Calculated properties

According to PBEsol on HSE06 geometries, Mo on Zr's site in monoclinic ZrO2 in P21/c (charge 0, spin 1, about C1 symmetry, nucleus: Zr with 7 O at 2.06 to 2.26 Å, 3.45 Å from the atom with the most spin) (remark: hardly checked against measurements for such a metal; the isotropic part lacks core polarization) has an anisotropic component (A∥ − A_iso)/2 of the ⁹¹Zr hyperfine tensor of -0.42 MHz.